DFT results

Crystal & System & Theory & Remark & Area-normalised count of contacts from film oxygen to electrode zirconium [per nm²] & Closest O(film)···Zr(electrode) contact [Å] & Average length of interfacial contacts between O atoms of the film and Zr atoms of the electrode [Å] & Area-normalised count of contacts from film hafnium to electrode nitrogen [per nm²] & Closest Hf(film)···N(electrode) contact [Å] & Average length of interfacial contacts between Hf atoms of the film and N atoms of the electrode [Å] \\
\hline
Pca2_1-phase Hf0.5Zr0.5O2(001) slab between two ZrN(001) contacts held at the same potential & 8 cation planes thick, ordered alloy, rock-salt ZrN strained to fit the film, abrupt single-domain model, polarization counted from cubic fluorite, at the interface that the polarization points toward & r2SCAN+rVV10 & not checked against measurements & 7.6 & 2.13 & 2.15 & 3.8 & 2.33 & 2.36 \\